Calculated properties

Calculations on Sr2Ge3Al5 [P-4m2, tetragonal] with PET-MAD-S 1.6 (machine-learned potential) yield an elastic stiffness constant C44 of 28.25 GPa, a ν (Hill average) of 0.332, a longitudinal wave velocity of the polycrystalline aggregate of 4.645 km/s, a polycrystalline transverse sound velocity of 2.328 km/s and a Debye temperature from elastic wave velocities of 277.0 K. Calculations on Mg4As2O [I4/mmm, tetragonal] with MACE-MPA-0 (machine-learned potential) yield an elastic stiffness constant C44 of 43.89 GPa, a ν (Hill average) of 0.274, a longitudinal wave velocity of the polycrystalline aggregate of 6.065 km/s, a polycrystalline transverse sound velocity of 3.384 km/s and a Debye temperature from elastic wave velocities of 438.5 K. With PET-MAD-S 1.6 (machine-learned potential), we obtain for Ag5BrI4 [I4/mmm] an elastic stiffness constant C44 of 7.98 GPa, a ν (Hill average) of 0.366, a longitudinal wave velocity of the polycrystalline aggregate of 2.750 km/s, a polycrystalline transverse sound velocity of 1.263 km/s and a Debye temperature from elastic wave velocities of 139.0 K. Experiment gives Ti0.6Mo0.4 (alloy, bcc (β), Im-3m) a Debye temperature of 365 K (calorimetric, low-temperature specific heat). With MACE-MPA-0 (machine-learned potential), we obtain for Ti3Mo2 [R-3m, rhombohedral] an elastic stiffness constant C44 of 49.11 GPa, a ν (Hill average) of 0.346, a longitudinal wave velocity of the polycrystalline aggregate of 5.592 km/s, a polycrystalline transverse sound velocity of 2.716 km/s and a Debye temperature from elastic wave velocities of 359.2 K.